Within DFT-PBEsol, In₅AlP₄Sb₂ [Cm] (+1% uniaxial strain along [010], other dimensions held) is found to have a calculated energy band gap of 0.00 eV. Sc₆As₄TeS [C2/m] (+2% uniaxial strain along [001]) was studied in HSEsol, where its calculated energy band gap equals 0.00 eV. Within MS-B86bl, Mo₄CoRh [F4̄3m] (on the lattice of Cr4CoRh) is found to have a calculated energy band gap of 0.00 eV. Within hybrid DFT (HSE06), ScInGa₂S₆ [Imm2] is found to have a calculated energy band gap of 1.10 eV.